First-principles data

Crystal  Space group  Functional  Result
Ba2CaO9Ti3  P3m1, No. 156  hybrid DFT (HSE06)  magnetic moment 0.00 μB/atom
Ba7Ir2O12  R32  DFT (r2SCAN)  weighted surface energy γ̄ (Wulff shape) 0.70 J m-2; dominant facet family's share of the equilibrium crystal shape (ECS) area 49 %; flatness of the equilibrium crystal shape 1; elongation of the Wulff shape 1.11; particle sphericity from the Wulff construction 0.94; E_form (5 nm NP) -2.202 eV atom⁻¹
CaGeLiS4Y3 (010)  Cm, No. 8  DFT (r2SCAN)  E_vac − E_VBM 3.92 eV
Be2O7V2  P-1, No. 2  hybrid DFT (HSE06)  computed electronic band gap 2.87 eV
AcI3 (21-30)  P6_3/m, No. 176  r2SCAN+rVV10  E_surf 0.20 J m-2
Ag  Cm, No. 8  r2SCAN+rVV10  magnetic moment 0.00 μB/atom
Cs12F16HfSiTe2  R-3m, No. 166  hybrid DFT (HSE06)  computed electronic band gap 3.16 eV
Ir3SiTb2 (0001)  P6_3/mmc, No. 194  DFT (r2SCAN)  vacuum work function 2.71 eV
MgNi4O5  P63/mmc  r2SCAN+U  average volume per atom 9.2 Å³ per atom
FeSb3  Im-3, No. 204  DFT (r2SCAN)  largest atomic magnetic moment 1.70 μ_B; saturation magnetization 0.00 T; unsigned degree of spin polarisation at EF 0.00 %; min(E_non-FM) − EFM -42 meV per magnetic atom
BLaO3  C2/c, No. 15  r2SCAN+rVV10  heat of formation -3.36 eV atom⁻¹
Sb3Zr  Pmc2_1, No. 26  r2SCAN+D4  heat of formation -0.41 eV atom⁻¹
CsTe4Y3  R-3m, No. 166  r2SCAN+rVV10  bulk modulus B0 44 GPa
B32ClLi8Ti12  R-3m, No. 166  DFT (r2SCAN)  crystal density 3.20 g/cm³; decomposition energy ΔEd (compound minus competing phases) 10 meV per atom; E_coh 5.96 eV atom⁻¹; electronic density of states at the Fermi level N(EF) 0.12 per eV per atom
PoS23Sc24Te12  Pmm2, No. 25  HSEsol  average volume per atom 24.6 Å³ per atom
AlMg15Se8Te8 (11-1)  Cm, No. 8  DFT (r2SCAN)  E_surf 0.38 J m-2